Calculated properties

Crystal  Symmetry  Theory  Highest magnetic moment on any atom [μB]  Saturation magnetization [T]  Absolute value of the spin polarization at EF [%]  Energy gain of the FM state over the most stable alternative spin configuration [meV per magnetic atom]
O4SbU3  P4/mmm, no. 123  r2SCAN  1.92  0.59  100  55